Computed values

A-type La2O3, +3.6% shear strain between [0001] and [11-20] by r2SCAN => avg. NN distance rNN 2.423 Å, shortest La–X distance (X in the first shell) 2.362 Å, d_max from La to its first coordination shell 2.782 Å
Mn3CrHf2 [R-3m], +1.5% uniaxial strain along [1-100], other dimensions held by r2SCAN (remark: doubtful) => avg. NN distance rNN 2.641 Å, shortest Hf–X distance (X in the first shell) 2.917 Å, d_max from Hf to its first coordination shell 3.201 Å
YNi2Cu4 [I4/mmm], on the lattice of YNi2Zn4 by r2SCAN => avg. NN distance rNN 2.513 Å, average of the 11 shortest interatomic distances from the Cu site 2.697 Å
wolframite-type MoMgO4 [P2/c], -3.6% biaxial strain in the (001) plane, other dimensions held by r2SCAN => avg. NN distance rNN 1.835 Å, shortest O–X distance (X in the first shell) 1.764 Å, d_max from O to its first coordination shell 2.128 Å